## C4 Ge4 Si7 Sn1 (space group P3m1), (0001) in-plane biaxial strain of +1.6%
GFN1-xTB (tight binding) results
density of states N(E) averaged over approximately EF ± 0.4 eV: 0.066 states/eV per atom
strain energy per atom: 5.358 meV per atom
mean in-plane stress σ∥ (positive = tensile): 3.130 GPa

## Sn4S2TeSe (space group Pm), -2.4% biaxial strain in the (001) plane
rVV10 results
remark: doubtful: the gap is so narrow that the bands may be inverted
mh* (harmonic average over directions): 0.440 mₑ